## rhombohedral Ba₇Al₁₀ [R-3m, no. 166], V_{Ba}× (13-fold site), simulation box of 34 atoms
SG4 results
D(E) averaged from about 0.4 eV below to about 0.4 eV above EF: 0.537 states/eV per atom

## orthorhombic CdSn₇O₈ [Pmm2, no. 25], V_{O}× (site 2 of 5), simulation box of 32 atoms
DFT (LDA) results
remark: doubtful: the average over energy may be far from the value at the Fermi level itself, and can even change the other way
D(E) averaged from about 0.4 eV below to about 0.4 eV above EF: 0.096 states/eV per atom

## hexagonal Pt₂SnSi₂ [P6₃/mmc, no. 194], Ga_{Sn}, 1 out of 8
BEEF-vdW results
D(E) averaged from about 0.4 eV below to about 0.4 eV above EF: 0.323 states/eV per atom

## Au3Cu [Pm-3m], Hf substituting for Au, 8.33% Hf
DFT (r2SCAN) results
D(E) averaged from about 0.4 eV below to about 0.4 eV above EF: 0.373 states/eV per atom